[hybrid DFT (HSE06)] NbRuCu4 in F-43m: lowest optical phonon at the zone centre (negative if imaginary) = 102.5 cm⁻¹